Computed values

crystal; case; theory; remark; +3/+2 trap level above the In0.5Ga0.5As valence band edge [eV]; (+3/+2) charge transition level below the CBM of In0.5Ga0.5As [eV]; (+3/+2) charge transition level above the VBM of amorphous Al2O3 [eV]; E_CBM(a-Al2O3) − ε(+3/+2) [eV]; +3/+1 trap level above the In0.5Ga0.5As valence band edge [eV]; (+3/+1) charge transition level below the CBM of In0.5Ga0.5As [eV]
Al2O3/In0.5Ga0.5As(110) interface with a nearby arsenic vacancy; 0.6 Å into the In0.5Ga0.5As from interface 1, the upper (110) face of In0.5Ga0.5As against Al2O3, at a site bonded to 1 Al + 2 Ga + 1 In; HSE06 hybrid DFT; "one site in one model; one charge is only metastable; this method missed its lab check"; -0.06; 0.58; 4.04; 1.40; -0.25; 0.77